Calculated properties

reaction Ru(C2H5)Cp(CO)2* + O* → Ru(C2H5)(CO)2* + cyclo[CH(O)CHCHCHCH]* on Ru(0001) | optB88-vdW//rev-vdW-DF2 (remark: this method puts whole depositions too far uphill) | reaction energy (each species adsorbed separately): 0.23 eV
low-density amorphous structure of InGaZnO4 at 5.24 grams per cubic centimetre, O atom (bonded to 2 Ga and 1 Zn; 2.85 Å from the defect) at an O vacancy holding one H (charge -1; as H on metal; the missing O was bonded to 2 Ga and 1 Zn; nearest metals Ga at 2.0 Å, Ga at 2.2 Å, In at 2.6 Å, Zn at 2.6 Å and Ga at 3.3 Å) | r2SCAN meta-GGA (remark: not checked against measurements; a learned potential made the glass; it may ionize in a larger cell; metals trap two of the electrons, and in HSE06 such forms are almost never as stable as charge +1; without the cell's charged background, about 0.2 eV higher per unit of positive charge; with the core hole its sign may differ) | initial-state O 1s binding-energy shift (relative to its element's mean in the defect-free film): -0.18 eV | initial-state O 1s binding-energy shift (relative to the same atom without the defect): 0.17 eV
the reaction Al(N(CH3)2)2(Me-amd)* → Al(N(CH3)2)2* + Me-amd* on Al-terminated θ-CuAl2(001), Me-amd: N,N'-dimethylacetamidinate | rev-vdW-DF2 | Al-N distance in the transition state (breaking bond): 2.91 Å | magnitude of the transition state's imaginary frequency (rigid slab): 68 cm-1 | net Bader charge on the adsorbate in the transition state: -1.61 e | zero-point correction to the forward barrier: 0.01 eV
reaction MoCp2Cl2* + Zn* → MoCp2Cl* + ZnCl* on Mo(110) | r²SCAN+rVV10//rev-vdW-DF2 (remark: the same calculation in rev-vdW-DF2 missed its lab check; the path may rise further; the barrier may be far too high, as the path may not begin at the reactant's lowest pose; only an estimate, as no saddle converged) | activation barrier from the separately adsorbed reactants: 2.53 eV
c-elemental silicon, Mo on a lattice site, 1×10^20 uncharged defects per cm³, each with 2 unpaired electrons | PBEsol (partly with r²SCAN force constants) + T-matrix and Boltzmann transport (remark: the same calculation in r2SCAN missed its lab check; leaves out scattering by the defect's spin or reorientation; from a small supercell, whose images affect the defect strongly) | lattice thermal conductivity at 200 K: 82.0 W/(m K) | lattice thermal conductivity at 400 K: 45.8 W/(m K) | lattice thermal conductivity at 600 K: 32.5 W/(m K)
an isolated pair of neutral Fe and Kr atoms, lowest electronic state found, relative to the separate atoms | scalar-relativistic ωB97M-V (remark: not checked against measurements) | interaction energy (1.2 Å apart): 47.98 eV | interaction energy (1.3 Å apart): 31.76 eV | interaction energy (1.4 Å apart): 21.24 eV | interaction energy (1.5 Å apart): 14.33 eV | interaction energy (1.6 Å apart): 9.808 eV | interaction energy (1.8 Å apart): 4.760 eV
SiF4 adsorbate on a dried a-SiO2 slab with strained, exposed Si and 1.4 free OH groups/nm², molecularly adsorbed at 0.69 per nm² | r²SCAN+rVV10 (remark: one small patch, and a learned potential made the glass; the surface is metastable, as it has a lower form; at best metastable, as a reacted form is lower in r2SCAN+rVV10) | net Bader charge on the adsorbate: -0.03 e | vacuum level shift on adsorption: -0.01 eV
copper (Cu) in #225, H_i–S_Cu defect pair, 108-site cell, d_pair = 4.00 Å, 1 host neighbor in common, CN(H–Cu) = 6 | PBEsol on rescaled r²SCAN geometries (remark: not checked against measurements) | binding energy (positive if they attract): -0.026 eV